Task: estimate the PBEsol+SOC result for NaICl6 (space group R-3) (remark: without LO-TO splitting).
Answer: highest zone-center phonon 280 cm-1

Task: estimate the MS-B86bl result for ZnHgO2 (space group R3m, #160).
Answer: volume 14.8 Å³/atom

Q: What does PBEsol give for Sr2Li2PAs (space group P-6m2, #187)?
A: The volume is 22.5 Å³/atom.

Q: What does PET-OMat-S (machine-learned potential) give for Ta2MoRh (space group P4/mmm)?
A: The lowest optical phonon at the zone centre (negative if imaginary) is 93.77 cm⁻¹.

Q: What does PBEsol give for BaB2SiS6 (space group P1, #1)?
A: The calculated band gap is 2.54 eV.

Task: estimate the HSE06 result for A15 AuV3 (-2.4% isotropic strain within the (001) plane).
Answer: energy relative to the unstrained cell 27.73 meV/atom and mean in-plane stress, positive in tension -13.85 GPa

Task: estimate the GW (G0W0@PBEsol) result for LiKSe (space group P4/nmm, #129) (at 4.5 GPa).
Answer: calculated band gap 4.79 eV

Q: What does r2SCAN give for SrGeF6 (space group Fm-3m, #225) (+2.4% isotropic strain within the (111) plane)?
A: The lattice constant a is 8.439 Å, the density is 3.039 g/cm³, the mean distance to the nearest neighbour is 1.878 Å, the shortest distance from F to its first shell of neighbours is 1.801 Å, the longest distance from F to its first shell of neighbours is 1.801 Å and the strain normal to the (111) plane is -3.926 %.

Q: What does r2SCAN give for SnZnPbMgTe4 (space group P2/m, #10)?
A: The lowest optical phonon at the zone centre (negative if imaginary) is -33.12 cm⁻¹.

Task: estimate the SevenNet-l3i5 (machine-learned potential) result for HgNaCs2F6 (space group Fm-3m, #225) (at 4 GPa) (remark: without LO-TO splitting).
Answer: highest zone-center phonon 460 cm-1

Task: estimate the PBEsol result for Cu2PtNb (space group P4/mmm, #123).
Answer: lowest optical phonon at the zone centre (negative if imaginary) 82.26 cm⁻¹

Q: What does DD-r2SCANH give for BeZn4Se2Te3 (space group Cm)?
A: The calculated smallest direct gap is 2.489 eV.